Computed values

The (110) surface plane of cubic Y₂RuRh (Fm-3m) was studied in RPBE (remark: on (110), C next to Ru and Y, H to Ru), where its barrier to splitting gaseous CH4 in RPBE equals 0.52 eV and its transition-state energy for splitting CH4 in RPBE equals 0.52 eV.